HSE06 on r2SCAN+rVV10 geometries run on polar orthorhombic (Pca21) ZrO2 with Ti on 12.5% of the cation sites, (111) film at +2% biaxial strain, one quasi-random Zr28Ti4O64 cell, uniform polarization reversal with oxygen crossing the cation planes, through Pbcm (remark: the polar phase is strongly distorted) finished: calculated E_gap (at the transition state) = 4.51 eV